Relaxed structures from a DFT study of Si on C's site next to a vacancy of C in SiC (P63mc)

They can include metastable forms and reference structures, such as a clean host or a free molecule. Learned potentials proposed many of the starting structures, and made any amorphous part.

A periodic cell (C198Si201), relaxed in HSE06:
399
Lattice="15.3638 0 0 -7.6819 13.3055 0 0 0 20.1123" pbc="T T T"
Si 6.145 -0.001 -0.001
Si 9.217 -0.001 -0.001
Si 1.535 2.658 0
Si 4.609 2.661 0.001
Si 7.681 2.661 0.002
Si 10.753 2.661 0.001
Si 13.827 2.658 0
Si 6.145 5.321 0.001
Si 9.217 5.321 0.001
Si 7.681 7.98 -0.002
Si 6.145 10.639 0.001
Si 9.218 10.639 0.001
Si -4.61 13.3 0.002
Si 4.608 13.3 0.002
Si 7.681 13.299 0.005
C -0.001 0 1.888
C 3.072 0 1.885
C 6.145 0.003 1.884
C 9.218 0.003 1.884
C 12.291 0 1.885
C -1.537 2.663 1.883
C 1.536 2.663 1.883
C 4.61 2.665 1.884
C 7.681 2.665 1.887
C 10.753 2.665 1.884
C -3.074 5.327 1.881
C -0.001 5.329 1.878
C 3.073 5.327 1.881
C 6.145 5.325 1.886
C 9.217 5.325 1.886
C -4.609 7.986 1.882
C -1.54 7.991 1.873
C 1.539 7.991 1.873
C 4.608 7.986 1.882
C 7.681 7.985 1.885
C -6.147 10.645 1.887
C -3.075 10.647 1.88
C -0.001 10.649 1.877
C 3.073 10.647 1.88
C 6.145 10.645 1.887
Si -0.001 1.776 2.511
Si 3.075 1.776 2.508
Si 6.145 1.778 2.514
Si 9.217 1.778 2.514
Si 12.288 1.776 2.508
Si -1.538 4.44 2.505
Si 1.537 4.44 2.505
Si 4.608 4.439 2.514
Si 7.681 4.439 2.516
Si 10.754 4.439 2.514
Si -3.073 7.101 2.509
Si -0.001 7.11 2.494
Si 3.071 7.101 2.509
Si 6.144 7.099 2.513
Si 9.218 7.099 2.513
Si -4.609 9.76 2.512
Si -1.537 9.764 2.505
Si 1.536 9.764 2.505
Si 4.608 9.76 2.512
Si 7.681 9.759 2.515
Si -6.146 12.42 2.516
Si -3.073 12.422 2.511
Si -0.001 12.423 2.51
Si 3.072 12.422 2.511
Si 6.145 12.42 2.516
C -0.001 1.78 4.402
C 3.078 1.779 4.395
C 6.145 1.783 4.404
C 9.217 1.783 4.404
C 12.285 1.779 4.395
C -1.537 4.446 4.394
C 1.536 4.446 4.394
C 4.607 4.443 4.406
C 7.681 4.443 4.409
C 10.755 4.443 4.406
C -3.072 7.105 4.402
C -0.001 7.127 4.374
C 3.071 7.105 4.402
C 6.145 7.102 4.405
C 9.218 7.102 4.405
C -4.61 9.764 4.404
C -1.538 9.775 4.394
C 1.537 9.775 4.394
C 4.608 9.764 4.404
C 7.681 9.763 4.407
C -6.147 12.425 4.409
C -3.074 12.429 4.401
C -0.001 12.431 4.401
C 3.072 12.429 4.401
C 6.145 12.425 4.409
Si -0.001 0.009 5.031
Si 3.073 0.009 5.025
Si 6.145 0.01 5.024
Si 9.218 0.01 5.024
Si 12.29 0.009 5.025
Si 1.545 2.667 5.007
Si 4.609 2.669 5.026
Si 7.681 2.669 5.027
Si 10.753 2.669 5.026
Si 13.818 2.667 5.007
Si -3.071 5.331 5.026
Si 3.069 5.331 5.026
Si 6.144 5.33 5.03
Si 9.219 5.33 5.03
Si -0.001 5.359 4.983
Si -4.61 7.99 5.025
Si -1.537 8.004 5.011
Si 1.535 8.004 5.011
Si 4.608 7.99 5.025
Si 7.681 7.988 5.027
Si -6.146 10.65 5.027
Si -3.074 10.658 5.019
Si -0.001 10.659 5.018
Si 3.073 10.658 5.019
Si 6.145 10.65 5.027
C -0.001 5.394 6.843
C -0.001 0.012 6.922
C 3.071 0.014 6.911
C 6.144 0.014 6.91
C 9.218 0.014 6.91
C 12.291 0.014 6.911
C 1.548 2.67 6.886
C 4.609 2.671 6.912
C 7.681 2.67 6.913
C 10.753 2.671 6.912
C 13.815 2.67 6.886
C -3.067 5.333 6.916
C 3.066 5.333 6.916
C 6.142 5.331 6.919
C 9.22 5.331 6.919
C -4.611 7.991 6.911
C -1.539 8.018 6.893
C 1.538 8.018 6.893
C 4.609 7.991 6.911
C 7.681 7.988 6.914
C -6.147 10.652 6.914
C -3.076 10.666 6.902
C -0.001 10.667 6.905
C 3.075 10.666 6.902
C 6.145 10.652 6.914
Si -0.001 3.611 7.386
Si 1.537 0.903 7.545
Si 4.608 0.898 7.542
Si 7.681 0.898 7.541
Si 10.754 0.898 7.542
Si 13.826 0.903 7.545
Si 3.074 3.555 7.547
Si 6.146 3.555 7.544
Si 9.216 3.555 7.544
Si 12.289 3.555 7.547
Si 4.602 6.217 7.548
Si 7.681 6.215 7.547
Si 10.761 6.217 7.548
Si -1.535 6.25 7.523
Si 1.533 6.25 7.523
Si -3.081 8.896 7.526
Si -0.001 8.897 7.527
Si 3.08 8.896 7.526
Si 6.146 8.876 7.542
Si 9.217 8.876 7.542
Si -4.612 11.545 7.538
Si -1.539 11.548 7.536
Si 1.537 11.548 7.536
Si 4.611 11.545 7.538
Si 7.681 11.539 7.544
C 1.559 0.85 9.44
C 4.612 0.892 9.438
C 7.681 0.895 9.435
C 10.751 0.892 9.438
C 13.804 0.85 9.441
C 3.136 3.551 9.444
C 6.161 3.553 9.437
C 9.201 3.553 9.437
C 12.226 3.551 9.444
C 4.599 6.212 9.445
C 7.681 6.21 9.44
C 10.763 6.212 9.445
C -1.589 6.33 9.399
C 1.588 6.33 9.399
C -3.109 8.926 9.412
C -0.001 8.905 9.423
C 3.108 8.926 9.412
C 6.148 8.87 9.434
C 9.214 8.87 9.434
C -4.613 11.534 9.431
C -1.54 11.548 9.431
C 1.539 11.548 9.431
C 4.612 11.534 9.431
C 7.681 11.529 9.436
Si -0.001 3.75 9.619
Si -1.588 8.075 10.026
Si 1.587 8.075 10.026
Si 6.147 0.01 10.058
Si 9.215 0.01 10.058
Si 4.644 2.666 10.063
Si 7.681 2.667 10.059
Si 10.718 2.666 10.063
Si -3.042 5.334 10.057
Si 3.041 5.334 10.057
Si 6.139 5.325 10.058
Si 9.223 5.325 10.058
Si -4.611 7.99 10.051
Si 4.61 7.99 10.051
Si 7.681 7.982 10.056
Si 6.145 10.642 10.055
Si 9.218 10.642 10.055
Si -3.083 10.671 10.052
Si -0.001 10.672 10.051
Si 3.081 10.671 10.052
Si -4.595 13.286 10.062
Si 4.594 13.286 10.062
Si 7.681 13.299 10.063
Si 1.722 2.56 10.166
Si 13.641 2.56 10.166
Si -0.001 5.851 10.286
C 6.144 0.008 11.947
C 9.219 0.008 11.947
C 7.681 2.662 11.946
C -2.941 5.305 11.947
C 2.94 5.305 11.947
C 6.117 5.315 11.945
C 9.245 5.315 11.945
C -4.598 7.968 11.938
C 4.596 7.968 11.938
C 7.681 7.969 11.942
C -1.575 8.056 11.914
C 1.574 8.056 11.914
C 6.14 10.624 11.942
C 9.222 10.624 11.942
C -3.078 10.659 11.94
C -0.001 10.667 11.938
C 3.077 10.659 11.94
C 7.681 13.259 11.948
C 1.571 2.563 12.032
C 13.792 2.563 12.032
C 4.604 2.653 11.955
C 10.759 2.653 11.955
C -4.602 13.285 11.952
C 4.601 13.285 11.952
Si -0.001 7.162 12.37
Si -0.001 1.701 12.597
Si 3.102 1.731 12.628
Si 12.26 1.731 12.628
Si 6.147 1.779 12.581
Si 9.215 1.779 12.581
Si -1.393 4.32 12.65
Si 1.391 4.32 12.65
Si 4.554 4.425 12.577
Si 7.681 4.432 12.574
Si 10.809 4.425 12.577
Si -3.046 7.092 12.562
Si 3.044 7.092 12.562
Si 6.136 7.089 12.569
Si 9.226 7.089 12.569
Si -4.601 9.746 12.569
Si 4.6 9.746 12.569
Si 7.681 9.742 12.57
Si -1.542 9.792 12.57
Si 1.54 9.792 12.57
Si -6.138 12.392 12.578
Si -3.069 12.416 12.578
Si -0.001 12.432 12.573
Si 3.068 12.416 12.578
Si 6.137 12.392 12.578
C -0.001 7.039 14.346
C -0.001 1.745 14.487
C 3.091 1.746 14.505
C 12.272 1.746 14.505
C 6.147 1.77 14.471
C 9.215 1.77 14.471
C -1.54 4.395 14.515
C 1.539 4.395 14.515
C 4.6 4.424 14.466
C 7.681 4.43 14.464
C 10.763 4.424 14.466
C -3.07 7.08 14.452
C 3.069 7.08 14.451
C 6.142 7.088 14.46
C 9.22 7.088 14.46
C -4.604 9.745 14.461
C -1.531 9.749 14.457
C 1.53 9.749 14.457
C 4.603 9.745 14.461
C 7.681 9.746 14.463
C -6.142 12.402 14.471
C -3.067 12.406 14.47
C -0.001 12.416 14.465
C 3.065 12.406 14.47
C 6.141 12.402 14.471
Si -1.525 7.958 15.038
Si 1.523 7.958 15.038
Si 1.541 2.625 15.114
Si 13.821 2.625 15.114
Si 4.614 2.652 15.102
Si 7.681 2.657 15.09
Si 10.749 2.652 15.102
Si -0.001 5.298 15.084
Si 3.069 5.308 15.09
Si 6.141 5.315 15.081
Si 9.221 5.315 15.081
Si 12.294 5.308 15.09
Si 4.603 7.971 15.078
Si 7.681 7.972 15.082
Si 10.759 7.971 15.078
Si -3.068 10.631 15.085
Si -0.001 10.64 15.082
Si 3.067 10.631 15.085
Si 6.142 10.629 15.086
Si 9.22 10.629 15.086
Si -4.603 13.282 15.104
Si -1.535 13.3 15.09
Si 1.534 13.3 15.09
Si 4.601 13.282 15.104
Si 7.681 13.28 15.098
C -1.527 7.969 16.939
C 1.525 7.969 16.939
C 1.536 2.643 16.991
C 13.826 2.643 16.991
C 4.611 2.656 16.982
C 7.681 2.658 16.975
C 10.751 2.656 16.982
C -0.001 5.319 16.97
C 3.072 5.315 16.974
C 6.144 5.315 16.968
C 9.219 5.315 16.968
C 12.29 5.315 16.974
C 4.606 7.973 16.964
C 7.681 7.974 16.968
C 10.757 7.973 16.964
C -3.071 10.635 16.968
C -0.001 10.64 16.967
C 3.07 10.635 16.968
C 6.144 10.632 16.971
C 9.219 10.632 16.971
C -4.609 13.29 16.984
C -1.537 13.301 16.974
C 1.535 13.301 16.974
C 4.607 13.29 16.984
C 7.681 13.289 16.981
Si 1.535 0.871 17.612
Si 4.609 0.88 17.606
Si 7.681 0.883 17.602
Si 10.754 0.88 17.606
Si 13.827 0.871 17.612
Si -0.001 3.54 17.603
Si 3.072 3.541 17.605
Si 6.146 3.545 17.605
Si 9.216 3.545 17.605
Si 12.29 3.541 17.606
Si -1.536 6.204 17.593
Si 1.534 6.204 17.593
Si 4.608 6.202 17.598
Si 7.681 6.202 17.597
Si 10.755 6.202 17.599
Si -3.067 8.859 17.583
Si -0.001 8.862 17.582
Si 3.065 8.859 17.583
Si 6.143 8.86 17.597
Si 9.219 8.86 17.597
Si -4.609 11.517 17.604
Si -1.536 11.526 17.598
Si 1.535 11.526 17.598
Si 4.607 11.517 17.604
Si 7.681 11.517 17.604
C 1.535 0.88 19.499
C 4.608 0.885 19.495
C 7.681 0.887 19.493
C 10.755 0.885 19.495
C 13.828 0.88 19.499
C -0.001 3.547 19.492
C 3.072 3.546 19.494
C 6.146 3.547 19.494
C 9.217 3.547 19.494
C 12.29 3.546 19.494
C -1.538 6.209 19.485
C 1.536 6.209 19.485
C 4.61 6.207 19.489
C 7.681 6.206 19.489
C 10.753 6.207 19.489
C -3.071 8.866 19.478
C -0.001 8.868 19.477
C 3.07 8.866 19.478
C 6.144 8.866 19.489
C 9.218 8.866 19.489
C -4.61 11.525 19.493
C -1.537 11.53 19.488
C 1.536 11.53 19.488
C 4.609 11.525 19.493
C 7.681 11.524 19.494
Si -3.074 5.322 20.109
Si -0.001 5.323 20.106
Si 3.072 5.322 20.109
Si -4.608 7.981 20.107
Si -1.537 7.983 20.102
Si 1.536 7.983 20.102
Si 4.607 7.981 20.107
Si -3.073 10.64 20.107
Si -0.001 10.642 20.104
Si 3.071 10.64 20.107

A periodic cell (C198Si201, charge +2), relaxed in DD-r2SCAN (15.1% exact exchange):
399
Lattice="15.3472 0 0 -7.6736 13.291 0 0 0 20.0951" pbc="T T T"
Si 3.057 0.009 -0.001
Si 15.341 0 -0.001
Si 13.808 2.66 -0.002
Si -4.607 7.98 0
Si -1.539 7.98 -0.001
Si -6.139 10.642 -0.002
Si -3.071 10.639 0.001
Si 6.138 10.635 -0.001
Si 4.607 13.289 -0.001
C 0.002 0.006 1.885
C 6.134 0.007 1.877
C 3.1 0.06 1.885
C 7.723 2.598 1.876
C 1.505 2.675 1.882
C 10.754 2.657 1.884
C 13.807 2.663 1.884
Si 6.064 5.19 1.861
C -3.056 5.323 1.881
C -0.039 5.329 1.879
C 2.987 5.288 1.875
C 9.275 5.317 1.884
C -4.606 7.982 1.887
C -1.542 7.985 1.884
C 1.53 7.966 1.884
C 4.564 8.02 1.882
C 7.69 8.003 1.884
C -3.071 10.65 1.887
C -0.004 10.63 1.881
C 3.06 10.641 1.881
C 6.138 10.636 1.885
C -6.123 10.663 1.884
C 1.552 13.267 1.882
C 4.609 13.288 1.885
Si 9.266 1.719 2.526
Si -0.023 1.767 2.523
Si 12.286 1.764 2.519
Si -1.547 4.435 2.518
Si 1.455 4.447 2.516
Si 10.787 4.435 2.518
Si -3.071 7.094 2.516
Si -0.015 7.097 2.516
Si 3.066 7.082 2.528
Si 9.213 7.091 2.526
Si 1.538 9.742 2.517
Si -4.603 9.754 2.518
Si -1.541 9.75 2.518
Si 4.584 9.773 2.515
Si 7.687 9.775 2.517
Si -6.137 12.428 2.524
Si -3.073 12.41 2.529
Si 0.031 12.383 2.525
Si 3.082 12.394 2.518
Si 6.141 12.404 2.517
Si 6.335 1.669 2.607
Si 3 1.807 2.579
Si 4.298 4.151 2.611
Si 7.886 4.322 2.609
Si 6.112 7.264 2.594
C -0.005 1.771 4.407
C 3.057 1.765 4.439
C 6.143 1.771 4.423
C 9.217 1.76 4.41
C 12.28 1.768 4.406
C -1.539 4.43 4.406
C 1.516 4.429 4.405
C 10.753 4.428 4.408
C -3.071 7.089 4.405
C -0.004 7.089 4.405
C 3.071 7.077 4.413
C 9.205 7.085 4.415
C -4.605 9.748 4.406
C -1.536 9.748 4.405
C 1.536 9.743 4.404
C 4.6 9.748 4.406
C 7.676 9.75 4.406
C -6.138 12.408 4.407
C -3.071 12.407 4.41
C 0.002 12.401 4.407
C 3.072 12.401 4.406
C 6.14 12.404 4.405
C 4.561 4.384 4.458
C 7.716 4.406 4.467
C 6.134 7.117 4.459
Si 1.512 2.664 5.047
Si 10.754 2.657 5.035
Si 13.808 2.659 5.033
Si -3.066 5.319 5.034
Si -0.014 5.321 5.035
Si 6.141 5.31 5.015
Si -4.604 7.975 5.032
Si -1.538 7.975 5.03
Si 1.531 7.971 5.031
Si -6.138 10.632 5.032
Si -3.071 10.625 5.033
Si 0.001 10.622 5.032
Si 3.069 10.63 5.033
Si 6.138 10.632 5.03
Si -4.61 13.276 5.047
Si -1.536 13.263 5.049
Si 1.543 13.28 5.04
Si 4.607 13.288 5.031
Si 7.67 13.29 5.034
Si 4.587 2.638 5.087
Si 7.706 2.653 5.074
Si 3.04 5.313 5.054
Si 9.234 5.32 5.061
Si 4.593 7.984 5.056
Si 7.681 7.985 5.052
C 4.607 2.642 6.94
C 7.676 2.646 6.934
C 1.531 2.658 6.919
C 10.744 2.656 6.913
C 13.811 2.657 6.912
C -3.069 5.317 6.914
C -0.003 5.317 6.914
C 3.061 5.314 6.924
C 6.135 5.308 6.902
C 9.217 5.318 6.93
C -4.603 7.975 6.913
C -1.536 7.975 6.911
C 1.533 7.973 6.912
C 4.597 7.976 6.926
C 7.678 7.977 6.925
C -6.139 10.632 6.912
C -3.07 10.632 6.912
C 0 10.63 6.911
C 3.068 10.63 6.913
C 6.138 10.631 6.911
C -7.674 13.29 6.912
C -4.604 13.287 6.92
C -1.534 13.286 6.918
C 1.536 13.286 6.916
C 4.605 13.289 6.911
Si 1.531 0.883 7.547
Si 10.746 0.883 7.544
Si 13.811 0.885 7.542
Si -0.006 3.546 7.546
Si 12.279 3.545 7.544
Si -1.537 6.204 7.544
Si 1.528 6.204 7.549
Si 4.602 6.201 7.543
Si 7.674 6.202 7.543
Si -3.069 8.859 7.543
Si -0.002 8.858 7.542
Si 3.064 8.861 7.549
Si 6.138 8.861 7.547
Si 9.211 8.861 7.548
Si -4.606 11.513 7.547
Si -1.534 11.51 7.546
Si 1.536 11.514 7.545
Si 4.604 11.517 7.542
Si 7.672 11.517 7.542
Si 4.603 0.872 7.56
Si 7.678 0.875 7.555
Si 3.064 3.542 7.553
Si 6.141 3.542 7.553
Si 9.216 3.544 7.552
Si 10.749 6.207 7.552
C 1.534 0.884 9.431
C 4.605 0.88 9.439
C 7.674 0.881 9.436
C 10.743 0.884 9.429
C 13.812 0.885 9.429
C -0.002 3.544 9.431
C 3.068 3.542 9.434
C 6.14 3.543 9.434
C 9.21 3.542 9.434
C 12.278 3.545 9.43
C -1.536 6.203 9.43
C 1.532 6.203 9.433
C 4.604 6.2 9.428
C 7.672 6.201 9.428
C 10.745 6.204 9.435
C -3.069 8.861 9.43
C -0.001 8.86 9.429
C 3.066 8.86 9.433
C 6.138 8.861 9.431
C 9.21 8.861 9.433
C -4.604 11.516 9.431
C -1.535 11.516 9.431
C 1.534 11.517 9.43
C 4.603 11.518 9.428
C 7.674 11.518 9.429
Si 3.068 5.317 10.049
Si 6.139 5.317 10.049
Si 9.21 5.317 10.049
Si 4.603 7.975 10.048
Si 7.674 7.975 10.048
Si 6.138 10.633 10.049
Si 4.604 13.289 10.05
Si 1.531 2.656 10.05
Si 4.604 2.655 10.051
Si 7.675 2.655 10.051
Si 10.746 2.656 10.05
Si 13.811 2.657 10.05
Si -3.068 5.317 10.052
Si -0.003 5.317 10.051
Si -4.603 7.976 10.053
Si -1.535 7.975 10.051
Si 1.532 7.975 10.052
Si -6.14 10.632 10.051
Si -3.07 10.63 10.052
Si 0 10.63 10.051
Si 3.069 10.632 10.051
Si -4.606 13.287 10.053
Si -1.534 13.285 10.055
Si 1.537 13.287 10.052
Si 7.672 13.289 10.05
C -0.001 0 11.933
C 12.278 0 11.932
C -1.535 2.658 11.933
C 1.532 2.657 11.931
C 4.603 2.657 11.932
C 7.675 2.657 11.932
C 10.745 2.657 11.93
C -3.068 5.317 11.933
C -0.003 5.317 11.932
C 3.067 5.317 11.93
C 6.139 5.317 11.93
C 9.21 5.317 11.93
C -4.603 7.976 11.934
C -1.535 7.975 11.934
C 1.532 7.975 11.933
C 4.603 7.976 11.929
C 7.674 7.976 11.93
C -6.139 10.634 11.933
C -3.07 10.632 11.934
C 0 10.632 11.933
C 3.068 10.633 11.932
C 6.139 10.634 11.93
C -4.606 13.289 11.934
C -1.534 13.288 11.935
C 1.536 13.289 11.932
Si 4.603 4.432 12.55
Si -0.003 1.771 12.557
Si 3.065 1.77 12.552
Si 6.14 1.77 12.552
Si 9.213 1.77 12.553
Si 12.279 1.771 12.559
Si -1.536 4.43 12.559
Si 1.53 4.43 12.552
Si 7.675 4.431 12.551
Si 10.745 4.43 12.555
Si -3.07 7.089 12.56
Si -0.002 7.089 12.559
Si 3.067 7.091 12.553
Si 6.139 7.092 12.551
Si 9.209 7.09 12.556
Si -4.605 9.747 12.56
Si -1.535 9.747 12.56
Si 1.535 9.747 12.559
Si 4.604 9.75 12.554
Si 7.673 9.75 12.555
Si -6.141 12.404 12.559
Si -3.07 12.403 12.558
Si 0.002 12.403 12.558
Si 3.071 12.404 12.559
Si 6.138 12.405 12.559
C -0.003 1.772 14.449
C 3.064 1.771 14.443
C 6.14 1.772 14.444
C 9.215 1.769 14.441
C 12.279 1.772 14.449
C -1.536 4.43 14.449
C 1.529 4.43 14.441
C 4.602 4.432 14.441
C 7.676 4.431 14.44
C 10.747 4.429 14.443
C -0.002 7.09 14.45
C 3.068 7.092 14.443
C 6.139 7.094 14.44
C 9.209 7.091 14.445
C 1.535 9.748 14.45
C 4.604 9.753 14.442
C 7.674 9.753 14.444
C -6.141 12.406 14.45
C 0.002 12.405 14.449
C 3.071 12.405 14.449
C 6.139 12.407 14.45
C -3.07 7.09 14.451
C -4.605 9.749 14.451
C -1.535 9.748 14.451
C -3.07 12.406 14.45
Si 4.598 2.657 15.036
Si 7.685 2.655 15.041
Si 3.061 5.319 15.043
Si 6.141 5.323 15.043
Si 9.213 -0.001 15.063
Si 12.279 0.001 15.068
Si 15.345 0 15.067
Si -1.537 2.659 15.067
Si 1.528 2.659 15.055
Si 10.747 2.658 15.063
Si -3.069 5.318 15.066
Si -0.004 5.318 15.064
Si 9.216 5.316 15.052
Si -4.604 7.976 15.067
Si -1.536 7.976 15.069
Si 1.532 7.977 15.064
Si 4.603 7.984 15.05
Si 7.675 7.984 15.053
Si -6.139 10.634 15.067
Si -3.07 10.632 15.068
Si 0 10.632 15.067
Si 3.07 10.635 15.065
Si 6.139 10.636 15.065
Si -4.608 13.289 15.057
Si -1.532 13.288 15.056
C 1.527 2.659 16.949
C 4.596 2.655 16.935
C 7.692 2.65 16.925
C 3.055 5.319 16.928
C 6.14 5.325 16.936
C 9.22 5.315 16.934
C 4.602 7.989 16.93
C 7.675 7.99 16.934
C -1.53 13.289 16.949
C -0.001 0.002 16.955
C 3.065 0 16.951
C 9.213 -0.001 16.95
C 12.279 0.001 16.955
C -1.536 2.659 16.955
C 10.746 2.658 16.952
C -3.069 5.318 16.952
C -0.005 5.318 16.952
C -4.605 7.978 16.954
C -1.537 7.978 16.955
C 1.533 7.977 16.951
C -6.139 10.638 16.956
C -3.07 10.636 16.957
C 0 10.634 16.955
C 3.07 10.636 16.952
C 6.139 10.636 16.952
Si 4.604 0.866 17.53
Si 6.161 3.532 17.481
Si 3.049 3.557 17.526
Si 4.578 6.224 17.524
Si 7.702 6.223 17.53
Si 1.528 0.886 17.576
Si 7.684 0.881 17.565
Si 10.747 0.886 17.578
Si 13.811 0.888 17.581
Si -0.009 3.55 17.578
Si 9.218 3.548 17.567
Si 12.279 3.548 17.579
Si -1.539 6.207 17.578
Si 1.523 6.209 17.573
Si 10.748 6.207 17.577
Si -3.071 8.863 17.582
Si -0.002 8.862 17.58
Si 3.066 8.866 17.574
Si 6.138 8.865 17.571
Si 9.21 8.867 17.578
Si -4.605 11.518 17.581
Si -1.533 11.514 17.578
Si 1.537 11.518 17.577
Si 4.604 11.52 17.58
Si 7.672 11.521 17.581
C 6.166 3.511 19.379
C 4.563 6.225 19.398
C 7.71 6.225 19.407
C 1.533 0.891 19.472
C 4.609 0.877 19.468
C 7.684 0.881 19.464
C 10.746 0.887 19.473
C 13.813 0.889 19.474
C -0.001 3.549 19.473
C 3.06 3.55 19.466
C 9.211 3.545 19.468
C 12.278 3.548 19.472
C -1.539 6.209 19.469
C 1.527 6.201 19.468
C 10.745 6.206 19.47
C -3.073 8.869 19.476
C -0.002 8.862 19.473
C 3.065 8.864 19.468
C 6.137 8.861 19.468
C 9.208 8.87 19.474
C -4.602 11.535 19.478
C -1.534 11.525 19.475
C 1.535 11.517 19.469
C 4.604 11.52 19.473
C 7.673 11.523 19.474
Si 4.612 2.664 19.727
Si 6.138 5.336 19.81
Si 7.699 2.641 20.07
Si 1.513 2.652 20.092
Si 10.751 2.657 20.09
Si -3.068 5.322 20.092
Si -0.013 5.324 20.091
Si 3.06 5.332 20.082
Si 9.216 5.319 20.087
Si 1.533 7.977 20.092
Si 4.599 7.986 20.084
Si 7.673 7.984 20.087
Si 0.003 10.631 20.089
Si 3.069 10.634 20.091
Si -1.512 13.288 20.079
Si 1.549 13.281 20.088
